Computed values

1. TiC in Fm-3m, no. 225, vacancy-mediated Pd diffusion, on the C sublattice, in a pair with one C vacancy: optB86b-vdW on r2SCAN geometries (remark: not checked against measurements; activation energies built on it missed their lab check) E<sub>m</sub> (3D) 2.73 eV, peak energy of the highest impurity–vacancy exchange step, measured from the most strongly bound impurity–vacancy pair 0.91 eV
2. diffusion of the pair of substitutional W and a vacancy on Ni sites along the Σ5 (310)[001] symmetric tilt grain boundary in CsCl-type NiAl: r2SCAN meta-GGA (remark: not checked against measurements; a lower path may exist) migration energy barrier in the [001] direction 2.42 eV
3. W<sub>2</sub>C in P-31m, no. 162, interstitial Mn (Mn<sub>i</sub>) diffusion: RPBE on r2SCAN geometries (remark: not checked against measurements; a lower path may be missing) migration barrier within the (001) plane 1.00 eV, E<sub>m</sub> (3D), upper bound 1.12 eV, solution energy at the highest saddle point, relative to bulk Mn 4.83 eV
4. Ru2Al3 in I4/mmm, Ti migration by the vacancy mechanism, on Al's site, paired with a vacancy of Al: r2SCAN meta-GGA (remark: not checked against measurements; a lower, disordered structure isn't counted; an upper bound; activation energies built on it missed their lab check) migration barrier within the (001) plane 1.04 eV, E<sub>m</sub> (3D), upper bound 3.69 eV, peak energy of the highest impurity–vacancy exchange step, measured from the most strongly bound impurity–vacancy pair 0.98 eV
5. WSi<sub>2</sub> in I4/mmm, no. 139, vacancy-mediated Fe diffusion, on the W sublattice, in a pair with one W vacancy: r2SCAN meta-GGA (remark: not checked against measurements; an upper bound; activation energies built on it missed their lab check) migration barrier within the (001) plane 7.14 eV, E<sub>m</sub> (3D), upper bound 8.00 eV, peak energy of the highest impurity–vacancy exchange step, measured from the most strongly bound impurity–vacancy pair 5.51 eV
6. AlOs in Pm-3m, no. 221, vacancy-mediated Ga diffusion, on the Al sublattice, in a pair with one Al vacancy: RPBE on r2SCAN geometries (remark: not checked against measurements; an upper bound; activation energies built on it missed their lab check) E<sub>m</sub> (3D) 3.60 eV, peak energy of the highest impurity–vacancy exchange step, measured from the most strongly bound impurity–vacancy pair 3.07 eV
7. NbN in P-6m2, no. 187, vacancy-mediated Bi diffusion, on the N sublattice, in a pair with one N vacancy: r2SCAN meta-GGA (remark: not checked against measurements; an upper bound; activation energies built on it missed their lab check) migration barrier within the (001) plane 4.25 eV, E<sub>m</sub> (3D), upper bound 4.85 eV, peak energy of the highest impurity–vacancy exchange step, measured from the most strongly bound impurity–vacancy pair 3.43 eV
8. diffusion of the Al self-interstitial along the (01-12) twin boundary in corundum Al2O3, q = +3 e: DFT (PBEsol) (remark: the same calculation in r2SCAN missed its lab check; no finite-size charge correction) migration energy barrier in the [2-1-10] direction 2.69 eV, migration energy barrier in the [01-1-1] direction 2.13 eV, lowest activation energy for migration along the boundary minus that in the bulk 0.78 eV